Calculated properties

NiAg2In (I4/mmm) / MACE-MPA-0 (machine-learned potential) / ΔE_f 0.04 eV atom⁻¹
AuAlSe2 (R-3m) / DFT-HSE06 / calculated E_g 1.97 eV
MnIrGa (I4mm) / OFR2 (remark: not the ground state) / DOS near E_F (about ±0.2 eV) 0.631 states/eV per atom / ⟨v_F⟩ 3.139 10⁵ m/s / spin polarization P close to the Fermi level 48.61 % / largest on-site spin moment 1.502 μB
hafnium germanate (Pmn21) / HSE06+BSE / n_BSE(589 nm) 2.083
ordered Al2Hf0.5Ti0.5O5 (Amm2) / AK13 / reciprocal of the direction-averaged inverse hole effective mass 1.268 m₀
Au2HgSiTe4 (I-42m) / DFT-PBEsol (remark: without LO-TO splitting) / highest optical phonon frequency at Γ 322 1/cm
BaAuIn3 (I4mm) / DFT-PBEsol / DOS near E_F (about ±0.2 eV) 0.399 states/eV per atom / Hill shear modulus 22.14 GPa / aggregate Young's modulus Y (VRH) 58.33 GPa / C11 84.33 GPa / C12 20.76 GPa / C13 49.70 GPa
Li2BeSnSe4 (I-4) / PET-OMAD-S (machine-learned potential) / C44 24.59 GPa / isotropic Poisson ratio (VRH) 0.310 / polycrystalline longitudinal elastic wave velocity v_l 3.751 km s⁻¹ / transverse acoustic velocity v_T in polycrystalline form 1.967 km s⁻¹ / Debye temperature derived from elastic moduli 231.6 K
In5N4P (R3m), -2.25% uniaxial strain along [0001], other dimensions held / GFN1-xTB (tight binding) / energy relative to the unstrained structure 3.510 meV/atom / σ_uniaxial (tensile > 0) -2.750 GPa
ordered Al2S2Te0.5Se0.5 (Imm2) / DFT (LDA) / V/N 23.6 A^3/atom
SnAs2O6F2 (P-3m1) / SevenNet-0+D3(BJ) (machine-learned potential) / lowest ω_opt(Γ) (< 0 if imaginary) -124.0 1/cm
beta-cristobalite silica (I-42d), (110)-plane biaxial strain: +4.5%, cell clamped out of plane / G0W0+BSE / binding energy of the lowest zero-momentum exciton 1.418 eV / n_BSE(589 nm) 1.477 [measured: unstrained SiO2 (amorphous, fused quartz): refractive index 1.47 (approximate); unstrained SiO2 (α-quartz, P3121): exciton binding energy 0.6 eV (single crystal, approximate, absorption edge minus first exciton peak)]
gamma-magnesium orthosilicate, biaxial ε_∥ = -2.4%, (001) plane / rigid-ion Morse (force field) / energy relative to the unstrained structure 12.17 meV/atom / average in-plane stress (tensile positive) -8.808 GPa
Ti3Sn (Pm-3m), -0.5% [111] uniaxial strain / HSEsol (remark: doubtful) / ⟨v_F⟩ 2.203 10⁵ m/s
magnesium sulfide (P63mc) / PET-OMat-S+D3(BJ) (machine-learned potential) / structural energy difference relative to the P42/mnm form -33.01 meV/atom
WGe5C6 (C222), at 3 GPa / DFT-PBEsol / lowest ω_opt(Γ) (< 0 if imaginary) 134.2 1/cm
AlY2LuO6 (P3m1) / DFT-r2SCAN / electron band mass 0.52 m₀
FeSi-type PtAl, +3.6% [111] uniaxial strain / AM05 / DOS near E_F (about ±0.2 eV) 0.209 states/eV per atom / energy relative to the unstrained structure 11.34 meV/atom / σ_uniaxial (tensile > 0) 6.933 GPa
ordered Ta0.5Nb2.5N5 (Cm) / DFT-r2SCAN / mean clamped-ion dielectric constant 11.20 / isotropically averaged refractive index n(λ → ∞) 3.346
Zn2AlBiO6 (R3) / SevenNet-l3i5 (machine-learned potential) (remark: without LO-TO splitting) / highest optical phonon frequency at Γ 607 1/cm
Ba2Sb2O5 (P21/c) / DFT-HSE06 / V/N 18.2 A^3/atom
K3Cu3P2 (R-3m) / DFT-PBEsol / C33 59.29 GPa / C44 16.92 GPa / isotropic Poisson ratio (VRH) 0.302 / polycrystalline longitudinal elastic wave velocity v_l 3.804 km s⁻¹ / transverse acoustic velocity v_T in polycrystalline form 2.027 km s⁻¹ / Debye temperature derived from elastic moduli 238.9 K
ordered Si0.3Ge0.7 (R3m), biaxial ε_∥ = +2%, (0001) plane / DFT-HSE06 / calculated E_g 0.68 eV
2H-SnS2 (P-3m1), -1% uniaxial strain along [1-100] / PET-OMAD-S+D3(BJ) (machine-learned potential) / energy relative to the unstrained structure 0.689 meV/atom / σ_uniaxial (tensile > 0) -1.080 GPa
manganese aluminum boride MAB phase, (001)-plane biaxial strain: +3%, cell clamped out of plane / HSEsol (remark: doubtful: the cell isn't fully relaxed) / magnetic moment 1.05 μB per atom
PbSi4C4Sn (P3m1) / DFT-r2SCAN / V/N 14.6 A^3/atom
ε-Ag3Sn, biaxial ε_∥ = -2%, (001) plane / MACE-MPA-0 (machine-learned potential) / energy relative to the unstrained structure 3.872 meV/atom / average in-plane stress (tensile positive) -1.635 GPa
Mg2NbO3 (Immm), fixed Mg2VO3 cell / DFT-PBEsol / DOS near E_F (about ±0.4 eV) 0.318 states/eV per atom / highest Γ-point phonon frequency of the simulation cell 598.8 1/cm
ordered Rb0.2Cs0.2K0.6F (Cm) / GW (G0W0@PBE) / calculated E_g 8.98 eV
Cd4SnTe5 (Immm) / DFT (LDA) / calculated E_g 0.00 eV
CaAg5 (F-43m) / DFT-PBEsol / DOS near E_F (about ±0.4 eV) 0.413 states/eV per atom / Hill shear modulus 26.32 GPa / aggregate Young's modulus Y (VRH) 71.58 GPa / C11 111.7 GPa / C12 71.90 GPa / C44 31.76 GPa
Ti2NbNi (Cmmm) / r²SCAN+rVV10 / DOS near E_F (about ±0.4 eV) 1.091 states/eV per atom